Simulation summary

a fit to the RPA's screening (on r2SCAN's bands) run on B6O18SiSr3Ti2 in P-1, no. 2 finished: inverse screening length = 1.42 Å⁻¹